Computed values

Formula & Space group & System & Theory & Remark & E$_{surf}$ [J/m2] \\
\hline
La2Al2Sn & P4/mbm & (310) surface & r2SCAN meta-GGA & perhaps lowered by a distortion & 0.88 \\
Mn5Ga2Si & Cmcm & (110) surface & r2SCAN meta-GGA & - & 1.64 \\